Fe₃Al₂Si₃ (space group P1̄), As_{Si} center (11-fold site), 1 in 12
functional: PBEsol
net spin magnetic moment per cell: 0.998 μB
largest local magnetic moment (spin contribution): 0.233 μB